Computed values

Compound	Symmetry	Case	Theory	DOS near E<sub>F</sub> (about ±0.4 eV) [states/eV per atom]
HfSc<sub>3</sub>Mg<sub>2</sub>	P4/mmm	magnesium-site indium (In<sub>Mg</sub>), 1 in 8	DFT (LDA)	1.135